Calculated properties

DFT-PBEsol run on PdAu2In3 (space group Cmmm) finished: E_f = -0.21 eV per atom
DFT-PBEsol run on Zn3SSeTe (space group P3m1) finished: volume per atom = 23.1 Å³/atom